DFT results

O vacancy near the interface between monoclinic ZrO₂(001) and amorphous SiO₂, ZrO₂ on top, layer: amorphous SiO₂, distance from interface 2: 0.6 Å, bonded atoms: 1 Si + 1 Zr by TASK (remark: one site in one model; not converged with the cell's size; the same calculation in HSE06 missed its lab check) -> transition level above valence band of monoclinic ZrO2 (+2/0) 3.42 eV